At the ωB97M-V/SMD//B3LYP-D4 with no outer waters level, [Ca(C10H12N2O8)(H2O)2]²⁻ dissolved in water (dodecahedral, singlet, ligand bound by 2 amine N and 4 carboxyl O; ligand, in any protonation state: ethylenediaminetetraacetate) shows a lowest Wiberg bond index (WBI) among the Ca–carboxyl O bonds of 0.06, a highest Wiberg bond index for coordination of the ligand's carboxyl oxygen to calcium of 0.07, a Ca–ligand Wiberg bond order (amine N donor) of 0.04, a smallest Wiberg bond order among the Ca–OH2 bonds of 0.04 and a highest Wiberg bond index (WBI) between Ca and a coordinated water molecule of 0.05.